DFT results

| crystal | space group | case | lab value | functional | remark | result |
|---|---|---|---|---|---|---|
| CsNaPbF6 | P312 | neutral H interstitial, 27-atom cell | - | DFT-HSE06 | - | computed width of the largest electronic gap close to E_F 2.613 eV; computed highest occupied to lowest unoccupied eigenvalue gap 1.606 eV; net magnetic moment of the simulation cell (spin only) 1 μ_B; highest spin magnetic moment among all atomic sites 0.201 μ_B |
| AgHgSI | P212121 | - | - | HISS+SOC | - | computed width of the largest electronic gap close to E_F 2.917 eV; computed highest occupied to lowest unoccupied eigenvalue gap 2.917 eV |
| Zn4P6N12Se | I-43m | neutral point defect v(N), 46-atom cell | - | r2SCAN+D3(BJ)-ATM | doubtful | computed width of the largest electronic gap close to E_F 1.440 eV |
| Na2Li2IrO4 | C2/m | - | - | DFT-PBEsol | - | computed width of the largest electronic gap close to E_F 1.147 eV; computed highest occupied to lowest unoccupied eigenvalue gap 0.000 eV |
| Y2SnTe4 | P-1 | point defect Pb(Sn), 1 in 5 | - | DFT-HSE06 | - | computed width of the largest electronic gap close to E_F 0.947 eV; computed highest occupied to lowest unoccupied eigenvalue gap 0.947 eV |
| tetragonal antiperovskite Li2HOCl | - | neutral point defect v(H), 40-atom cell | - | HSE06+D3(BJ) | - | computed width of the largest electronic gap close to E_F 3.549 eV; computed highest occupied to lowest unoccupied eigenvalue gap 3.470 eV; net magnetic moment of the simulation cell (spin only) 1 μ_B; highest spin magnetic moment among all atomic sites 0.829 μ_B |
| kesterite-type Cu2ZnGeTe4 | - | - | - | DFT-HSE06 | doubtful | computed width of the largest electronic gap close to E_F 0.694 eV |
| Al2B4N3P3 | C222 | - | - | HSEsol | - | computed width of the largest electronic gap close to E_F 0.994 eV; computed highest occupied to lowest unoccupied eigenvalue gap 0.994 eV |
| Mg3CdZn4O8 | C2 | - | - | DFT-HSE06 | - | computed width of the largest electronic gap close to E_F 3.214 eV; computed highest occupied to lowest unoccupied eigenvalue gap 3.214 eV |
| Rb5NaO2Te | P4/mmm | neutral point defect v(Te), 36-atom cell | - | r2SCAN+D4 | - | computed width of the largest electronic gap close to E_F 0.221 eV; computed highest occupied to lowest unoccupied eigenvalue gap 0.000 eV |
| In4Se3S | R3m | - | - | mTASK | - | computed width of the largest electronic gap close to E_F 1.774 eV; computed highest occupied to lowest unoccupied eigenvalue gap 1.774 eV |
| 3R-indium monoselenide | - | point defect B(Se) (site 1 of 2), 1 in 14 | undoped InSe (rhombohedral, R3m): band gap 1.32 eV (indirect) | HSE06+D3(BJ) | - | computed width of the largest electronic gap close to E_F 1.248 eV; computed highest occupied to lowest unoccupied eigenvalue gap 0.000 eV |